Simulation summary

Task: estimate the DFT (r2SCAN) result for a Ga atom (bonded to 4 O; 2.69 Å from the defect) at an O vacancy (charge +2; the missing O was bonded to 1 Ga and 3 Zn; nearest metals Zn at 2.4 Å, Zn at 2.5 Å, Zn at 2.6 Å, Ga at 2.7 Å and In at 3.1 Å) in a-In–Ga–Zn–O with cation ratio In:Ga:Zn = 3:2:1 (remark: such values missed their lab check; a learned potential made the glass).
Answer: quadrupole coupling C_Q of ⁷¹Ga 26.7 MHz and field-gradient asymmetry η 0.84

Task: estimate the BEEF-vdW on rev-vdW-DF2 geometries result for an ordered monolayer of the thiol C7H8S (R-SH → RS* + ½ H2, R = benzyl) on bare TiN(100) (remark: this kind of calculation missed its lab check).
Answer: packing density with the lowest energy per molecule (out of 3.2, 3.74 and 4.48) 3.20 molecules/nm²

Q: What does LC-ωPBE-D3(BJ)/SMD//B3LYP-D4 give for H3PO4-induced splitting of SiF3-OSi(OH)3 (SiO2 model cluster) at its Si–O bond under aqueous conditions (associative path, 1 extra explicit water, 1 M etchant) (remark: this method missed its lab check)?
A: The Gibbs energy of the reactant complex relative to the separated reactants (25 °C) is 12.8 kJ/mol, the Gibbs energy of the first intermediate relative to the separated reactants (adduct, 25 °C) is 0.0 kJ/mol, the Gibbs energy of the second transition state relative to the separated reactants (Si-O forms, 25 °C) is 32.3 kJ/mol, the Gibbs energy of the second intermediate relative to the separated reactants (adduct, 25 °C) is 21.6 kJ/mol, the Gibbs energy of the third intermediate relative to the separated reactants (adduct, 25 °C) is 33.1 kJ/mol and the Gibbs energy of the fourth transition state relative to the separated reactants (Si-O breaks, 25 °C) is 44.7 kJ/mol.

Q: What does r²SCAN+rVV10 give for an S vacancy with added F near the interface of amorphous HfO2 on monolayer WS2 (within 1L WS2, 1.5 Å away from interface no. 1) (remark: one site in one model; includes a wider rearrangement of the stack; its depth differs with its charge; not checked against measurements)?
A: The binding energy (positive if bound) relative to interstitial F 0.9 Å into the amorphous HfO2 (Fermi level at the CBM of monolayer WS2) is -1.13 eV.

Q: What does DFT (r2SCAN) give for an O atom (bonded to 1 Ga and 3 Zn; 2.51 Å from the defect) at interstitial H (charge -1; as H on metal; nearest metals Ga at 1.6 Å, In at 2.2 Å, Zn at 2.6 Å, Zn at 2.7 Å and Ga at 3.6 Å) in a-In–Ga–Zn–O with cation ratio In:Ga:Zn = 1:1:2 (remark: not checked against measurements; a learned potential made the glass; usually not the lowest form at this charge; includes a lasting rearrangement of the glass; without the cell's charged background, about 0.2 eV higher per unit of positive charge; with the core hole its sign may differ)?
A: The initial-state O 1s binding-energy shift (relative to its element's mean in the defect-free film) is 0.14 eV and the initial-state O 1s binding-energy shift (relative to the same atom without the defect) is -0.43 eV.

Task: estimate the DFT (r2SCAN) result for MgZnO2 (Pmc21) with 12.5% of the Zn sites occupied by Si (2.6×10²¹ cm⁻³) (ordered alloy, periodic array of neutral dopants, at the undoped r2SCAN lattice, site symmetry m) (remark: not checked against measurements; the host is distorted throughout the cell).
Answer: lattice strain along a if the cell were freed -1.203 %, lattice strain along b if the cell were freed -0.643 %, lattice strain along c if the cell were freed 1.400 %, linear lattice strain per dopant density -0.56 Å³ and calculated change in the band gap from the dopants' lattice strain alone -0.023 eV

Q: What does rev-vdW-DF2 give for the reaction Mo(CH2CHCH2)Cp(CO)2* + O* → Mo(CH2CCH2)Cp(CO)2* + OH* on Mo(321) precovered with 10.8 O per nm² (1.67 nm² cell) (remark: the barrier may be far too high, as the path may not begin at the reactant's lowest pose)?
A: The C-H distance in the transition state (breaking bond) is 1.42 Å, the H-O distance in the transition state (forming bond) is 1.23 Å, the magnitude of the transition state's imaginary frequency (rigid slab) is 1278 cm-1, the net Bader charge on the adsorbate in the transition state is -2.75 e and the zero-point correction to the forward barrier is -0.28 eV.

Task: estimate the DFT (r2SCAN) result for an ordered alloy with Sb on 1 of 16 Ge sites in Ge (Fd-3m) (neutral Ge15Sb cell of symmetry R3m, in tension along [111], other stresses relaxed).
Answer: shortest Ge-Ge distance (among the unstrained crystal's neighbours, at the highest stress) 2.48 Å, longest Ge-Ge distance (among the unstrained crystal's neighbours, at the highest stress) 2.96 Å, shortest Ge-Sb distance (among the unstrained crystal's neighbours, at the highest stress) 2.67 Å and longest Ge-Sb distance (among the unstrained crystal's neighbours, at the highest stress) 3.06 Å

Q: What does DFT (r2SCAN) give for the H-Mg pair (H_i–Mg_Al) in AlN (total spin moment of 1 μB in the +1 charge state and 0 μB in the 0 charge state) (remark: one charge would lose its carrier to a band; from an extrapolated curve; such barriers missed their lab check, and real ones can be far lower)?
A: The Marcus capture barrier (hole capture at charge 0) is 0.21 eV.

Q: What does r²SCAN-D4//ωB97X-D3(BJ) give for the gas-phase insertion pathway from SnCl4 + SiHCl to Sn(SiHCl2)Cl3?
A: The reaction enthalpy at 298 K is -253.2 kJ/mol.

Q: What does PBEsol ΔSCF on r²SCAN+rVV10 geometries give for a Sb atom (in Cl2Sb; bonded to 2 Cl, and to O of the surface) of the adsorbed product of the step O-H* + SbCl3 → O-SbCl2* + HCl on α-cristobalite SiO2(101) with 4.9 Q³ silanols/nm² (adsorbed at an areal density of 0.61/nm²) (remark: its lab check passed, but had no case like this; its calibration, in a metal, may not carry over; the product may have lower forms; less sure, as electrons probably drifted into a level that the hole pulls down)?
A: The core-level Sb 3d5/2 binding energy (from the vacuum level of the adsorbate-free surface, calibrated to one measured line) is 536.52 eV.

Task: estimate the DD-PBE0 on HSE06 geometries result for the vacancy-N pair (V_O–N_O) in MgO (charge 0, spin 1/2, about C2v symmetry, nucleus: O with 6 Mg at 2.09 to 2.13 Å, 2.09 Å from the atom with the most spin, mean of 4 alike).
Answer: isotropic ¹⁷O hyperfine coupling a -16.3 MHz, axial ¹⁷O hyperfine coupling b (A∥ = a + 2b) -3.06 MHz, quadrupole coupling eQVzz/h of ¹⁷O -0.54 MHz and net spin on the atom (in its Voronoi cell) 0.020 electrons